First-principles data

At the MACE-MPA-0 (machine-learned potential) level, a neutral V-on-Ti antisite (site 1 of 3) in Hf2Ti3VN6 [Pm] (24-atom cell, from the pure elements) shows a formation energy E_f of 1.47 eV.